BeC5La (Amm2, no. 38) / a learned potential, at 300 K with vibrations, on a structure that the potential relaxed and DFT didn't / finite-temperature volume V at room temperature (MLIP, vibrations included): 11.50 Å^3/atom
GaSiSr (P-6m2, no. 187) / r2SCAN+rVV10 / computed E_gap: 0.00 eV
BaGe3Mg4 (P4/mmm, no. 123) / r2SCAN / V/N: 23.4 Å^3/atom
Ir5Y (P6/mmm, no. 191) / r2SCAN / ΔH_f: -0.30 eV/atom
H5Y4 (P-42m, no. 111) / PBEsol, Reuss's bound at 300 K / PBEsol Reuss bulk modulus K_R at room temperature: 63 GPa
AcPtSb (F-43m, no. 216) / r2SCAN / calculated density: 10.38 g cm⁻³ / energy relative to competing phases: 152 meV atom⁻¹ / E_coh per atom: 5.09 eV/atom / electronic DOS g(E_F): 0.00 per eV per atom
CsCl-type AgMg / r2SCAN / unscreened plasma frequency ω_p from the r²SCAN functional: 8.62 eV / r2SCAN resistivity of a square wire of width 8 nm at room temperature: 12.8 micro-ohm cm / electron-phonon resistivity at 77 K in the Ziman approximation: 0.72 micro-ohm cm / temperature coefficient of the phonon-limited resistivity at room temperature in r2SCAN: 0.35 % per K / Drude relaxation time at room temperature (r2SCAN): 17.6 fs / resistivity anisotropy ρ_max/ρ_min (r2SCAN): 1
anti-Th3P4-type Bi3La4 / a learned potential, quasi-harmonic to first order, on a structure that the potential relaxed and DFT didn't / direction-averaged linear CTE at room temperature (MLIP): 11.1 ppm/K / mean linear thermal expansion coefficient from 300 to 1000 K predicted by a machine-learning potential: 11.2 ppm/K / average Grüneisen parameter at room temperature from a machine-learning potential: 1.57 / (∂P/∂T)_V at room temperature from a machine-learned interatomic potential: 1.93 MPa/K / MLIP-predicted coefficient of thermal expansion α_a at room temperature: 11.1 ppm/K / MLIP-predicted axial thermal expansion coefficient α_b at room temperature: 11.1 ppm/K